DFT results

optB88-vdW gives Ge2SSe (P21/m) an energy relative to the Pmn21 ordering of -1.548 meV atom⁻¹.